{"formula": "diamond-cubic Si Σ3 (55-7)/(-1-13)[1-10] ATGB", "xc": "GGA-PBEsol", "remark": "not checked against measurements; a lower structure may exist; may not be converged; the boundary was relaxed in a higher electronic state", "work of separation [J/m²]": 2.33}
{"formula": "NbBr* dissociation to Nb* and Br* on the Si-terminated NbSi2(10-12) surface", "xc": "rev-vdW-DF2", "remark": "this method missed its lab check", "activation barrier from the adsorbed reactant [eV]": 1.02}